* BH₃* → BH₂* + H* on acac-precovered Mo(110) (2.3 acac/nm²), 1.75 nm² cell, acac: acetylacetonate: rev-vdW-DF2 (remark: the layer has a lower arrangement that the search missed; the barrier may be too high, as the path starts above the reactants' lowest state) B-H separation at the saddle point for the dissociating bond 1.78 Å, magnitude of the imaginary frequency at the transition state in the rigid-slab approximation 573 1/cm, q_ads(TS), net Bader charge -0.91 e, E_ZPE(TS) − E_ZPE(IS) -0.09 eV